TaNbCo6 (P4/mmm)
functional: SevenNet-l3i5 (machine-learned potential)
compression modulus: 232 GPa

MgPtO2 (R-3m)
functional: SevenNet-0 (machine-learned potential)
compression modulus: 92 GPa

In<sub>2</sub>NP (Pmc2<sub>1</sub>)
functional: GGA-PBE
compression modulus: 82 GPa

SiSn (R-3m)
functional: optB88-vdW
compression modulus: 51 GPa